First-principles data

| compound | symmetry | functional | result |
|---|---|---|---|
| ordered Cd0.2Hg0.8S0.4Se0.6 | #44 | PET-MAD-S 1.6 (machine-learned potential) | volume per atom 28 Å3/atom |
| CuFe3 | #139 | DFT-LDA | magnetic moment per atom 1.8 μ_B/atom |